Calculated properties

When Hf2ZnP (P21/m) is calculated with r2SCAN meta-GGA, the formation enthalpy is -0.83 eV/atom.